First-principles data

[r²SCAN+rVV10] CF adsorbed on Ir(111), with a quarter layer of O in fcc hollows (2×2), coverage 0.98 per nm², intact (remark: at best metastable, as a reacted form is lower in r2SCAN+rVV10; a bond of the surface opens): E_def(surface) = 2.60 eV, energy cost of distorting the adsorbate from its free geometry to its adsorbed geometry = 0.04 eV, interaction term of the adsorption energy, with adsorbate and surface in their deformed geometries = -8.19 eV, ΔEc,nl on adsorption (nonlocal dispersion term) = -0.17 eV, change in zero-point energy upon adsorption = 0.15 eV, highest harmonic wavenumber of the adsorbate = 1450 cm⁻¹
[RPBE] Ru(0001)-supported Ni5 cluster, not reacted with the substrate (remark: the same calculation in r2SCAN+rVV10 missed its lab check): energy of the heaped or upright form less the flat-lying form = 1.28 eV
[HSE06 on r²SCAN geometries] non-crystalline In–Ga–Zn oxide with [In]:[Ga]:[Zn] = 3:1:1, O atom (bonded to 1 In and 2 Zn at 1.89 to 2.02 Å), undefected host, quenched structure no. 3 (remark: such values missed their lab check; a learned potential made the glass): C_Q(¹⁷O) = 5.19 MHz
[r2SCAN] La_Al substitution in the W(110)/amorphous Al2O3/W(110) sandwich containing 6.2 extra O per nm², interface 1, a-Al2O3 side, 9.5 Å from the electrode's surface plane, site bonded to 5 O, 8.8×10¹³ /cm² (remark: one site in one model; unstable Bader basins): defect-induced gain in Bader electrons of the electrode = 0.01, Bader partial charge of La = 2.15 e
[r²SCAN+rVV10] clean MgO(100), Si atom (in H9NSi3; bonded to 2 H and N, and to O of the surface) of reacted trisilylamine (rearranged), coverage = 0.71/nm2 (remark: other products may be lower): shortest Si–H bond length = 1.48 Å, maximum Si–H bond length = 1.51 Å, bond distance R(Si–N) = 1.70 Å, Si–O(surf) bond length = 1.68 Å, perpendicular height above the outermost heavy atom of the adsorbate-free substrate = 1.9 Å
[r2SCAN] anatase TiO2 (space group I41/amd), Cl migration by the interstitial mechanism, path: the lowest for long-range travel within one plane, charge +1 (remark: a rival form or path lies close; it may have changed its form; not checked against measurements): migration barrier Em (ε_biaxial = -2%, (001) plane) = 0.969 eV
[PBEsol on HSE06 geometries] β-Ga2O3 (space group C2/m), interstitial N, charge +1, spin 1, about Cs symmetry, nucleus: Ga with 5 O at 1.91 to 2.09 Å and 1 N at 2.04 Å, 2.04 Å from the atom with the most spin, mean of 2 alike (remark: the isotropic part lacks core polarization): Fermi contact term for ⁶⁹Ga = 104 MHz, ⁶⁹Ga anisotropic hyperfine parameter b (A∥ = a + 2b) = 9.97 MHz
[r2SCAN] non-crystalline In–Ga–Zn oxide with [In]:[Ga]:[Zn] = 1:1:2, Zn atom (bonded to 4 O; 2.62 Å from the defect) at an O vacancy (charge +2; the missing O was bonded to 1 In, 1 Ga and 2 Zn; nearest metals Zn at 2.4 Å, In at 2.4 Å, Zn at 2.6 Å, Ga at 2.8 Å and Ga at 3.6 Å) (remark: not checked against measurements; a learned potential made the glass; includes a lasting rearrangement of the glass; without the cell's charged background, about 0.2 eV higher per unit of positive charge; with the core hole its sign may differ): initial-state Zn 1s core-level binding energy shift relative to the Zn average in the defect-free film = 0.88 eV, initial-state Zn 1s core-level binding energy shift relative to the same atom in the defect-free structure = 0.80 eV